Zn5In2S8 (I-4m2), uniaxially strained by -0.8% along [110] / PET-OMat-S+D3(BJ) (machine-learned potential) / volume: 21 Å³ per atom